Calculated properties

Task: estimate the vdW-DF result for Sc₂Ti₂Ir₃ [R-3m, #166] (uniaxially strained by +3% along [1-100]).
Answer: density of states within about 0.2 eV of the Fermi level 0.477 states/eV per atom

Task: estimate the HSEsol result for Mg5Cd [Amm2] (on the lattice of Mg5In).
Answer: density of states within about 0.2 eV of the Fermi level 0.300 states/eV per atom

Q: What does v2-sregTM give for FeAuSb₄ [P2/m, #10] (+3% (001) biaxial strain)?
A: The density of states within about 0.2 eV of the Fermi level is 0.592 states/eV per atom.

Task: estimate the DFT-PBEsol result for SrCaInN [Cmcm].
Answer: density of states within about 0.2 eV of the Fermi level 0.330 states/eV per atom

Task: estimate the HISS result for Mo₃Co₄Sn₂ [P-3m1, #164].
Answer: density of states within about 0.2 eV of the Fermi level 0.331 states/eV per atom, spin polarisation near the Fermi level 20.76 % and largest spin moment on one atom 1.832 μB

Q: What does HISS give for MnFeRhGe [F-43m, #216] (-1.6% (111) biaxial strain) (remark: doubtful: the cells may be in different spin or electronic states, so their differences needn't come from the stated change)?
A: The density of states within about 0.2 eV of the Fermi level is 0.259 states/eV per atom, the spin polarisation near the Fermi level is 19.33 % and the largest spin moment on one atom is 3.935 μB.

Task: estimate the vdW-DF-cx result for SnIn₂Se₂Te₂ [I-4m2, #119].
Answer: density of states within about 0.2 eV of the Fermi level 0.342 states/eV per atom

Q: What does hybrid DFT (HSE06) give for HfFe4Zr [F-43m] (-1% uniaxial strain along [001])?
A: The density of states within about 0.2 eV of the Fermi level is 0.381 states/eV per atom, the spin polarisation near the Fermi level is 20.32 % and the largest spin moment on one atom is 2.756 μB.

Task: estimate the hybrid DFT (HSE06) result for ZrPtAl [P-62m, #189] (-3% [1-100] uniaxial strain, lateral dimensions fixed) (remark: doubtful: the average over energy may be far from the value at the Fermi level itself, and can even change the other way).
Answer: density of states within about 0.2 eV of the Fermi level 0.516 states/eV per atom

Q: What does DFT-PBEsol give for Nb₂Ni₂Zn₃ [C2/m, #12] (uniaxially strained by +1% along [010])?
A: The density of states within about 0.2 eV of the Fermi level is 0.645 states/eV per atom, the energy relative to the unstrained cell is 0.497 meV/atom and the uniaxial stress, positive in tension is 1.354 GPa.

Q: What does DFT (LDA) give for NbRhCoCu [F-43m, #216]?
A: The density of states within about 0.2 eV of the Fermi level is 0.325 states/eV per atom and the mean Fermi velocity is 4.067 10⁵ m/s.

Q: What does MS-PBEl give for MoPt₂ [Immm, #71] (+2% (010) biaxial strain)?
A: The density of states within about 0.2 eV of the Fermi level is 0.593 states/eV per atom, the mean Fermi velocity is 5.345 10⁵ m/s, the energy relative to the unstrained cell is 15.77 meV/atom and the mean in-plane stress, positive in tension is 8.050 GPa.

Q: What does rev-vdW-DF2 give for HfSnS₄ [C2/m, #12] (-1.5% (100) biaxial strain)?
A: The density of states within about 0.2 eV of the Fermi level is 0.089 states/eV per atom, the energy relative to the unstrained cell is 4.744 meV/atom and the mean in-plane stress, positive in tension is -2.228 GPa.

Q: What does r2SCAN+SOC give for Sn₂Te [P6₃/mmc, #194] (remark: doubtful)?
A: The density of states within about 0.2 eV of the Fermi level is 0.582 states/eV per atom.

Q: What does DFT-PBEsol give for LuGa₂Al₂ [I4/mmm, #139] (-1% (001) biaxial strain) (remark: doubtful)?
A: The density of states within about 0.2 eV of the Fermi level is 0.353 states/eV per atom.

Task: estimate the DFT (LDA) result for WRuCu [I4mm, #107].
Answer: density of states within about 0.2 eV of the Fermi level 0.935 states/eV per atom and mean Fermi velocity 2.185 10⁵ m/s

Q: What does DFT (r2SCAN) give for Sn₂SiGe₅C₂ [Cm, #8] ((001)-plane biaxial strain: +2%, cell clamped out of plane)?
A: The density of states within about 0.2 eV of the Fermi level is 0.068 states/eV per atom, the energy relative to the unstrained cell is 9.096 meV/atom and the mean in-plane stress, positive in tension is 3.691 GPa.

Q: What does AM05 give for Fe₂Pd₃Ni₃ [Pm, #6] (-0.75% (001) biaxial strain)?
A: The density of states within about 0.2 eV of the Fermi level is 1.034 states/eV per atom, the spin polarisation near the Fermi level is -63.14 % and the largest spin moment on one atom is 2.775 μB.

Q: What does DFT (r2SCAN) give for CmPt₂ [Fd-3m, #227] (uniaxially strained by -1% along [111])?
A: The density of states within about 0.2 eV of the Fermi level is 0.388 states/eV per atom, the spin polarisation near the Fermi level is 21.65 % and the largest spin moment on one atom is 6.585 μB.

Task: estimate the DFT (r2SCAN) result for Ba₂CoAuN [P4/mmm, #123] ((001)-plane biaxial strain: +1%, cell clamped out of plane).
Answer: density of states within about 0.2 eV of the Fermi level 0.458 states/eV per atom and mean in-plane stress, positive in tension 1.363 GPa

Q: What does hybrid DFT (HSE06) give for Hf₂CAs [P6₃/mmc, #194] (+2% (0001) biaxial strain)?
A: The density of states within about 0.2 eV of the Fermi level is 0.353 states/eV per atom, the energy relative to the unstrained cell is 11.54 meV/atom and the mean in-plane stress, positive in tension is 5.783 GPa.

Task: estimate the DFT-PBEsol result for TaMoN [P4/nmm] (at 1.5 GPa).
Answer: density of states within about 0.2 eV of the Fermi level 0.264 states/eV per atom

Task: estimate the r2SCAN-L result for CuCoPtPd [Pmmm, #47].
Answer: density of states within about 0.2 eV of the Fermi level 0.828 states/eV per atom, spin polarisation near the Fermi level -61.21 % and largest spin moment on one atom 2.047 μB

Task: estimate the hybrid DFT (HSE06) result for Hg₇In [Fm-3m, #225].
Answer: density of states within about 0.2 eV of the Fermi level 0.191 states/eV per atom, shear modulus (Hill average) 3.64 GPa, Young's modulus (Hill average) 10.07 GPa, elastic constant C11 16.27 GPa, elastic constant C12 13.61 GPa and elastic constant C44 6.92 GPa